[r²SCAN] Ru5Rh in C2/m, (100) surface, 13.1 Å film (remark: doubtful: it includes the strain energy of another functional's geometry): surface energy = 2.74 J/m2